r²SCAN + Landauer transport predicts that O at the (10-12)[1-210] symmetric tilt grain boundary in hcp Ru (interstitial, 5.84 solute atoms per nm²) (remark: this method missed its lab check on pure metals' clean boundaries; may not be converged) has a solute-induced increase in specific grain boundary resistance of 0.206 fΩ m², an area-specific resistance of 0.749 fΩ m², a 1 − T̄ (T̄ = mean electron transmission probability) of 56.6 % and a G/A (Landauer) of 0.7558 ×10¹⁵ S/m².
PBEsol + Landauer transport predicts that B in fcc Rh (at the Σ3 (112)[1-10] STGB) (interstitial solute, areal density 1.41 nm⁻²) (remark: the same calculation in r2SCAN missed its lab check on pure metals' clean boundaries; may not be converged) has a solute-induced increase in specific grain boundary resistance of -0.009 fΩ m², an area-specific resistance of 0.376 fΩ m², a 1 − T̄ (T̄ = mean electron transmission probability) of 46.3 % and a G/A (Landauer) of 1.232 ×10¹⁵ S/m².
r²SCAN + Landauer transport gives P substituting for Al at the Σ11 (113)[1-10] symmetric tilt grain boundary in L12 Al3Sc (GB solute coverage = 1.81 atoms nm⁻²) (remark: this method missed its lab check on pure metals' clean boundaries; may not be converged) a solute-induced increase in specific grain boundary resistance of -0.040 fΩ m², an area-specific resistance of 1.69 fΩ m², a 1 − T̄ (T̄ = mean electron transmission probability) of 49.3 % and a G/A (Landauer) of 0.2908 ×10¹⁵ S/m².
PBEsol + Landauer transport gives the Ti-decorated Σ13(510)/[001] STGB in bcc-Mo (on Mo sites, solute coverage 1.32 atoms/nm²) (remark: the same calculation in r2SCAN missed its lab check on pure metals' clean boundaries; may not be converged) a solute-induced increase in specific grain boundary resistance of 0.049 fΩ m², an area-specific resistance of 0.609 fΩ m², a 1 − T̄ (T̄ = mean electron transmission probability) of 43.7 % and a G/A (Landauer) of 0.7164 ×10¹⁵ S/m².
LAK + Landauer transport gives the (101) twin boundary in MnP-type NiSi with interstitial carbon (GB solute coverage = 1.98 atoms nm⁻²) (remark: the same calculation in r2SCAN missed its lab check on pure metals' clean boundaries; a lower structure may exist; the solute changed the boundary's structure; may not be converged) a solute-induced increase in specific grain boundary resistance of -0.14 fΩ m², an area-specific resistance of 1.62 fΩ m², a 1 − T̄ (T̄ = mean electron transmission probability) of 50.0 % and a G/A (Landauer) of 0.3095 ×10¹⁵ S/m².
PBEsol + Landauer transport predicts that interstitial N at the (211) twin boundary in θ-CuAl2 (GB solute coverage = 1.36 atoms nm⁻²) (remark: the same calculation in r2SCAN missed its lab check on pure metals' clean boundaries; may include another fault beside the boundary; may not be converged) has a solute-induced increase in specific grain boundary resistance of 0.054 fΩ m², an area-specific resistance of 0.921 fΩ m², a 1 − T̄ (T̄ = mean electron transmission probability) of 47.6 % and a G/A (Landauer) of 0.5168 ×10¹⁵ S/m².
r²SCAN + Landauer transport gives S at the Σ9 (221)[1-10] symmetric tilt grain boundary in fcc Ir (on Ir sites, solute coverage 1.13 atoms/nm²) (remark: this method missed its lab check on pure metals' clean boundaries; may not be converged) a solute-induced increase in specific grain boundary resistance of 0.050 fΩ m², an area-specific resistance of 0.684 fΩ m², a 1 − T̄ (T̄ = mean electron transmission probability) of 57.2 % and a G/A (Landauer) of 0.8369 ×10¹⁵ S/m².
PBEsol + spin-orbit coupling + Landauer transport predicts that B solute at the bcc W Σ7 (321)[-111] STGB (interstitial solute, areal density 1.06 nm⁻²) (remark: the same calculation in r2SCAN missed its lab check on pure metals' clean boundaries; may not be converged) has a solute-induced increase in specific grain boundary resistance of 0.020 fΩ m², an area-specific resistance of 1.30 fΩ m², a 1 − T̄ (T̄ = mean electron transmission probability) of 50.2 % and a G/A (Landauer) of 0.3869 ×10¹⁵ S/m².
LAK + Landauer transport predicts that B at the Σ3(111)[1-10] coherent twin boundary in fcc Cu (interstitial solute, areal density 6.02 nm⁻²) (remark: the same calculation in r2SCAN missed its lab check on pure metals' clean boundaries; the solute hardly binds there; the solute's site lies off the boundary plane; may not be converged) has a solute-induced increase in specific grain boundary resistance of 0.301 fΩ m², an area-specific resistance of 0.327 fΩ m², a 1 − T̄ (T̄ = mean electron transmission probability) of 26.7 % and a G/A (Landauer) of 0.8178 ×10¹⁵ S/m².
PBEsol + Landauer transport predicts that Cu substituting for Ru at the Σ5 (310)[001] symmetric tilt grain boundary in CsCl-type RuAl (1.18 solute atoms per nm²) (remark: the same calculation in r2SCAN missed its lab check on pure metals' clean boundaries; the solute hardly binds there; the solute's site lies off the boundary plane; may not be converged) has a solute-induced increase in specific grain boundary resistance of -0.22 fΩ m², an area-specific resistance of 2.02 fΩ m², a 1 − T̄ (T̄ = mean electron transmission probability) of 72.6 % and a G/A (Landauer) of 0.3593 ×10¹⁵ S/m².
r²SCAN + Landauer transport gives B_i at the (131) twin boundary in TiSi2 (C54) (2.74 solute atoms per nm², with a the shortest axis and c the longest) (remark: this method missed its lab check on pure metals' clean boundaries; may not be converged) a solute-induced increase in specific grain boundary resistance of -0.17 fΩ m², an area-specific resistance of 1.77 fΩ m², a 1 − T̄ (T̄ = mean electron transmission probability) of 52.5 % and a G/A (Landauer) of 0.2961 ×10¹⁵ S/m².
PBEsol + Landauer transport gives interstitial F at the Σ11 (113)[1-10] symmetric tilt grain boundary in fluorite CoSi2 (GB solute coverage = 2.13 atoms nm⁻²) (remark: the same calculation in r2SCAN missed its lab check on pure metals' clean boundaries; may not be converged) a solute-induced increase in specific grain boundary resistance of -0.22 fΩ m², an area-specific resistance of 1.65 fΩ m², a 1 − T̄ (T̄ = mean electron transmission probability) of 57.2 % and a G/A (Landauer) of 0.3461 ×10¹⁵ S/m².
r²SCAN + Landauer transport predicts that P substituting for Ni at the Σ3 (112)[1-10] symmetric tilt grain boundary in CsCl-type NiAl (4.98 solute atoms per nm²) (remark: this method missed its lab check on pure metals' clean boundaries; the solute changed the boundary's structure; may not be converged) has a solute-induced increase in specific grain boundary resistance of 0.985 fΩ m², an area-specific resistance of 1.28 fΩ m², a 1 − T̄ (T̄ = mean electron transmission probability) of 57.2 % and a G/A (Landauer) of 0.4482 ×10¹⁵ S/m².